{"formula": "Ni3Y2", "sg": "Cmce, orthorhombic", "xc": "HSE06", "remark": "doubtful: it includes the strain energy of another functional's geometry", "ΔHf [eV atom⁻¹]": -0.37}
{"formula": "NbTaLu2O8", "sg": "P2, monoclinic", "case": "neutral O monovacancy (VO) (site 4 of 4), pure-element reservoirs, 24-atom supercell", "xc": "HSE06", "energy of formation [eV]": 6.37}
{"formula": "GaCuNiSr", "sg": "R3m, rhombohedral", "case": "substitutional Zn impurity at the Cu site (ZnCu), 1 in every 8 substituted", "xc": "PET-OMat-S (machine-learned potential)", "energy of substitution [eV]": -0.10}
{"formula": "AlRh2Ta", "sg": "I4/mmm, tetragonal", "case": "neutral Al monovacancy (VAl), 32 atoms/cell", "xc": "PBEsol", "DOS near EF (about ±0.4 eV) [states/eV per atom]": 0.414}
{"formula": "Sc2PdGa3", "sg": "P63/mmc", "case": "neutral Ga vacancy, 36-atom cell, from the pure elements", "xc": "PBEsol", "energy of formation [eV]": 1.74}
{"formula": "RhZrAs", "sg": "F-43m, cubic", "case": "neutral As monovacancy (VAs), pure-element reservoirs, 24-atom supercell", "xc": "MACE-MPA-0 (machine-learned potential)", "energy of formation [eV]": 3.72}
{"formula": "SnPt2S2Se4", "sg": "Cm", "case": "neutral Sn-on-Pt antisite (next to 6 Se), 36-atom cell, from the pure elements", "xc": "HSE06+D3(BJ)", "remark": "doubtful: it includes the strain energy of another functional's geometry", "energy of formation [eV]": -0.17}
{"formula": "Nb2HfGe", "sg": "Cmcm, orthorhombic", "xc": "HSE06", "DOS near EF (about ±0.2 eV) [states/eV per atom]": 0.504}
{"formula": "NiCo2Rh", "sg": "I4/mmm, tetragonal", "case": "(100) face, thickness t = 7.1 Å", "xc": "PBEsol", "calculated electronic band gap [eV]": 0.00}
{"formula": "Ag2Fe2Rh8AlGa3", "sg": "I4/mmm", "xc": "MS1", "DOS near EF (about ±0.4 eV) [states/eV per atom]": 0.488, "spin polarization near EF [%]": -8.33, "largest local spin magnetic moment μ_spin [Bohr magnetons]": 3.322}
{"formula": "Zn2Cd3Mg3O8", "sg": "Amm2, orthorhombic", "xc": "r2SCAN", "unit cell dimension a [Å]": 3.142, "lattice constant b [Å]": 6.325, "c-axis lattice parameter [Å]": 17.72}
{"formula": "Lu6IrO12", "sg": "R-3", "xc": "PBEsol", "incompressibility [GPa]": 161}
{"formula": "Al3CuTi4", "sg": "R3m, rhombohedral", "case": "(11-20) face, thickness t = 4.3 Å", "xc": "EAM (force field)", "surface energy per unit area [J/m²]": 1.38}
{"formula": "GaAl6P3As4", "sg": "P-1", "case": "neutral P vacancy (site 2 of 2), 28-atom cell, from the pure elements", "xc": "PET-MAD-S 1.6 (machine-learned potential)", "energy of formation [eV]": 0.64}
{"formula": "Cu2CoZr", "sg": "I4/mmm, tetragonal", "case": "(100) face, thickness t = 7.2 Å", "xc": "r2SCAN", "DOS near EF (about ±0.2 eV) [states/eV per atom]": 0.735}
{"formula": "Al4Ga3ZnLa2", "sg": "P-4m2, tetragonal", "case": "substitutional Hg impurity at the Ga site (HgGa) (5-fold site), 1 in every 12 substituted", "xc": "WC", "remark": "doubtful: it includes the strain energy of another functional's geometry", "energy of substitution [eV]": -0.53}